{"compound": "rock-salt MgS", "space_group": "Fm-3m", "method": "r2SCAN+D3(BJ)", "total energy with respect to the P42/mnm structure [meV per atom]": -95.53}